plasma-free ALD of Ru metal on Ru(0001) by successive pulses of Ru3(CO)12, CH3CH2I and H2, doses: 10 Pa for 2 s then 100 Pa for 10 s then 100 Pa for 10 s, with 5 s purges / a mean-field microkinetic model on optB88-vdW//rev-vdW-DF2 (worse than guessing on published processes) (remark: this model missed its lab check; the model has no sink for the precursor's carbon, so any that stays limits growth; unlimited, CVD-like growth from an endless supply of gas, with solid C favoured) / net Ru loading per cycle at T = 100 °C: 2.2 atoms/nm² / net Ru loading per cycle at T = 200 °C: 1900 atoms/nm² / net Ru loading per cycle at T = 300 °C: 240000 atoms/nm² / net Ru loading per cycle at T = 400 °C: 140000 atoms/nm²
thermal ALD growth of RuSi by successive exposure of Ru/Si-terminated CsCl-type RuSi(110) to Ru3(CO)12, SiCl4 and finally H2, doses: 10 Pa for 2 s then 100 Pa for 10 s then 100 Pa for 10 s, with 5 s purges / a mean-field microkinetic model on rev-vdW-DF2 (worse than guessing on published processes) (remark: this model missed its lab check; growth from the precursor alone may be false; the model has no sink for the precursor's carbon, so any that stays limits growth; unlimited, CVD-like growth from an endless supply of gas, off the film's composition) / net Ru loading per cycle at T = 300 °C: 57000 atoms/nm² / net Si loading per cycle at T = 300 °C: 1.1 atoms/nm²